Al2B3N6Sc (Cm, no. 8), neutral boron interstitial, pure-element reservoirs, 36-atom supercell
functional: r²SCAN
remark: doubtful: a reported test of magnetic order or of stability may not show what is said of it
defect formation energy: 0.55 eV

Pb3SSe2 (P21/m, no. 11), neutral selenium vacancy (site 2 of 2), pure-element reservoirs, 24-atom supercell
functional: LDA
defect formation energy: 2.42 eV

B2Ga2InSb5 (Cm, no. 8), neutral interstitial copper atom, pure-element reservoirs, 30-atom supercell
functional: HSE06
remark: doubtful: it includes the strain energy of another functional's geometry
defect formation energy: 1.79 eV

TaWMo4P6 (P1), neutral P-on-Mo antisite (site 3 of 4), 36-atom cell, from the pure elements
functional: PBEsol
defect formation energy: 3.54 eV

SnIn2GeP4 (Fmm2), neutral P vacancy (site 1 of 2), 32-atom cell, from the pure elements
functional: MACE-MPA-0 (machine-learned potential)
remark: doubtful: it relaxed to a cell whose proportions differ from the given one's by over 8%
defect formation energy: 0.02 eV

AgPd2Sn (P4/mmm, no. 123), neutral silver interstitial, pure-element reservoirs, 32-atom supercell
functional: PBEsol
remark: doubtful: a label or description may not fit the structure that was computed
defect formation energy: 3.53 eV

GaPdU (P31m, no. 157), neutral palladium vacancy (next to 6 Ga and 3 U), pure-element reservoirs, 27-atom supercell
functional: LDA
remark: doubtful: it includes the strain energy of another functional's geometry
defect formation energy: 2.24 eV

TaW14Zr (Cmmm, no. 65), neutral tungsten vacancy (site 6 of 6), pure-element reservoirs, 32-atom supercell
functional: BEEF-vdW
remark: doubtful: it includes the strain energy of another functional's geometry
defect formation energy: 3.52 eV

N4Nb2TaV (P-6m2, no. 187), neutral tantalum-on-vanadium antisite defect, pure-element reservoirs, 32-atom supercell
functional: optB86b-vdW
remark: doubtful: it includes the strain energy of another functional's geometry
defect formation energy: -0.27 eV

Pt3RhSb8 (R-3, no. 148), neutral antimony vacancy (next to 3 Pt and 1 Sb), pure-element reservoirs, 24-atom supercell
functional: r²SCAN
defect formation energy: 2.73 eV

Hf2NbS10Zr2 (P-3m1, no. 164), neutral hafnium vacancy, pure-element reservoirs, 45-atom supercell
functional: PET-MAD-S 1.6 (machine-learned potential)
remark: doubtful: it includes the strain energy of another functional's geometry
defect formation energy: 7.58 eV

Mg2TiZr2 (I4/mmm, no. 139), neutral magnesium vacancy, pure-element reservoirs, 65-atom supercell
functional: r2SCAN+SOC
remark: doubtful: it includes the strain energy of another functional's geometry
defect formation energy: 1.50 eV

ordered Sn0.0625Ge0.0625Si0.875 (I-4m2, no. 119), neutral silicon vacancy (next to 1 Ge and 3 Si), pure-element reservoirs, 32-atom supercell
functional: MACE-MPA-0 (machine-learned potential)
defect formation energy: 2.43 eV

Hf3Se4Te2 (C2/m), neutral Hf vacancy (next to 3 Se and 3 Te), 27-atom cell, from the pure elements
functional: r2SCAN+rVV10
remark: doubtful: it includes the strain energy of another functional's geometry
defect formation energy: 5.09 eV

HfS3TeZr (P2/m, no. 10), neutral sulfur-on-tellurium antisite defect, pure-element reservoirs, 24-atom supercell
functional: PET-OMat-S+D3(BJ) (machine-learned potential)
defect formation energy: -1.38 eV

YGa5Al (P4/mmm), neutral Ga interstitial, 28-atom cell, from the pure elements
functional: MACE-MPA-0 (machine-learned potential)
defect formation energy: -0.21 eV

BiLaO2Te (I4mm, no. 107), neutral bismuth-on-lanthanum antisite defect, pure-element reservoirs, 25-atom supercell
functional: HSE06
defect formation energy: 5.82 eV

Li2MnS4Sc (P2/m, no. 10), neutral interstitial copper atom, pure-element reservoirs, 32-atom supercell
functional: r2SCAN+rVV10
remark: doubtful: it includes the strain energy of another functional's geometry
defect formation energy: 0.05 eV

ordered Mg0.5Zn0.5Rh (P4/mmm, no. 123), neutral magnesium-on-zinc antisite defect, pure-element reservoirs, 32-atom supercell
functional: optB88-vdW
remark: doubtful: it includes the strain energy of another functional's geometry
defect formation energy: -0.16 eV

Pt2Se2Y7 (Imm2, no. 44), neutral yttrium vacancy (next to 2 Pt and 2 Se), pure-element reservoirs, 33-atom supercell
functional: r2SCAN+SOC
remark: doubtful: it includes the strain energy of another functional's geometry
defect formation energy: 2.68 eV

Hf4NbN4 (I4/m), neutral Hf-on-Nb antisite, 36-atom cell, from the pure elements
functional: PBEsol
defect formation energy: -0.44 eV

AsCa3P2 (P-62m, no. 189), neutral calcium-on-arsenic antisite defect, pure-element reservoirs, 36-atom supercell
functional: AM05
remark: doubtful: it includes the strain energy of another functional's geometry
defect formation energy: 3.65 eV

Al3Mn4Ti2 (P-3m1, no. 164), neutral titanium-on-aluminum antisite defect (next to 8 Mn and 6 Ti), pure-element reservoirs, 36-atom supercell
functional: PET-OMat-S (machine-learned potential)
defect formation energy: 0.33 eV

Br3CoFr (P63/mmc, no. 194), neutral cobalt vacancy, pure-element reservoirs, 30-atom supercell
functional: r²SCAN
defect formation energy: 3.17 eV

CHf3N4Zr2 (R3m, no. 160), neutral carbon-on-nitrogen antisite defect (site 2 of 4), pure-element reservoirs, 30-atom supercell
functional: SOGGA
remark: doubtful: it includes the strain energy of another functional's geometry
defect formation energy: 1.80 eV

Cd4Hg2S5Se (P3m1, no. 156), neutral interstitial neon atom, pure-element reservoirs, 36-atom supercell
functional: PET-OMat-S (machine-learned potential)
defect formation energy: 0.86 eV

Ti3VTe6 (R-3), neutral Te-on-Ti antisite (7-fold site), 30-atom cell, from the pure elements
functional: PBEsol
defect formation energy: 3.47 eV

Ag2Al6Ga (C2/m, no. 12), neutral interstitial oxygen atom, pure-element reservoirs, 27-atom supercell
functional: r²SCAN
defect formation energy: -3.66 eV

F4H5InNO (P-1, no. 2), neutral fluorine vacancy (site 3 of 4), pure-element reservoirs, 24-atom supercell
functional: PBEsol+D3(BJ)
remark: doubtful: it includes the strain energy of another functional's geometry
defect formation energy: 4.97 eV

BiKSSe (R3m, no. 160), neutral selenium interstitial, pure-element reservoirs, 28-atom supercell
functional: r2SCAN+rVV10
defect formation energy: 1.55 eV

NiPd2Sc (P4/mmm, no. 123), neutral nickel-on-scandium antisite defect, pure-element reservoirs, 32-atom supercell
functional: HSE06
remark: doubtful: it includes the strain energy of another functional's geometry
defect formation energy: 0.24 eV

Mo2N4TaW (P-3m1, no. 164), neutral interstitial hydrogen atom, pure-element reservoirs, 32-atom supercell
functional: r2SCAN+D3(BJ)
defect formation energy: 1.51 eV